Calculated properties

Crystal; System; Theory; Remark; Zn 1s binding energy shift in the initial-state approximation, relative to the Zn mean in the pristine film [eV]; Zn 1s binding energy shift in the initial-state approximation, relative to the same atom without the defect [eV]
amorphous InGaZnO4; "Zn atom (bonded to 4 O; 3.34 Å from the defect) at interstitial H (charge -1; as a hydroxyl; nearest metals Ga at 2.2 Å, Zn at 2.3 Å, Ga at 2.7 Å, Ga at 2.7 Å and In at 3.0 Å)"; DFT (r2SCAN); "not checked against measurements; a learned potential made the glass; metals trap two of the electrons, and in HSE06 such forms are almost never as stable as charge +1; without the cell's charged background, about 0.2 eV higher per unit of positive charge; with the core hole its sign may differ"; 0.55; 0.06